Simulation summary

1. Mg2Y3In intermetallic in P4/mmm, (110) face, d_slab = 8.0 Å: hybrid DFT (HSE06) (remark: doubtful: it includes the strain energy of another functional's geometry) surface energy σ 1.03 J/m2
2. VRu4Ge3 (vanadium ruthenium germanide) in I4/mmm, (100) face, d_slab = 8.4 Å: DFT (r2SCAN) surface energy σ 1.39 J/m2